a-SiO2 (4.1 OH/nm²), reaction O-H* + Ru(dmbd)(CO)3 → O-Ru(CO)3(dmbd·H)* (Ru(dmbd)(CO)3 = tricarbonyl(2,3-dimethylbutadiene)ruthenium) at a full inhibitor layer of butylphosphonic acid (bound by BuPO3H2 + OH* → PC4H10O3* + H2O; 3.4 per nm²), less one molecule per cell,, 1.45 nm² supercell
functional: rev-vdW-DF2//r2SCAN+rVV10
remark: not checked against measurements; an unconfirmed saddle; one patch of a glass that a learned potential made; the slab has a lower form
TS energy relative to separated reactants: 1.28 eV
activation barrier relative to the adsorbed state: 2.01 eV

amorphous Si3N4 with 4.3 NH2 and 4.3 NH per 100 Å² of surface, reaction [C2F3O2]* + Mo(CO)6 → [C2F3O2]Mo(CO)5* + CO at a full inhibitor layer of CF3COOH (bound by CF3COOH + NH2* → C2O2F3* + NH3; 3.4 per nm²), less one molecule per cell,, 1.16 nm² supercell
functional: rev-vdW-DF2//r2SCAN+rVV10
remark: not checked against measurements; its edge-sharing tetrahedra may be unusually reactive; one patch of a glass that a learned potential made; the slab has a lower form
TS energy relative to separated reactants: 0.98 eV
activation barrier relative to the adsorbed state: 1.50 eV
energy change of reaction from isolated reactants to adsorbed products: 0.50 eV
overall reaction energy, separated reactants to separated products: 0.70 eV